First-principles data

| formula | system | functional | remark | electronic free energy relative to its polar form with 10×10¹³ holes per cm² [meV per 10-atom cell] | electronic free energy relative to its polar form with 3×10¹³ holes per cm² [meV per 10-atom cell] | electronic free energy relative to its polar form with 1×10¹³ holes per cm² [meV per 10-atom cell] | electronic free energy relative to its polar form with no carriers [meV per 10-atom cell] | electronic free energy relative to its polar form with 1×10¹³ electrons per cm² [meV per 10-atom cell] | electronic free energy relative to its polar form with 3×10¹³ electrons per cm² [meV per 10-atom cell] |
|---|---|---|---|---|---|---|---|---|---|
| a CuInP2S6-type monolayer of AgBiP2Se6 at the transition state of uniform polarization reversal | the polar form is taken with its dipole pointing up, doped by two symmetric gates, carriers at 300 K, atoms held fixed | PBEsol | not checked against measurements | -15.02 | 25.87 | 36.93 | 42.37 | 43.44 | 43.68 |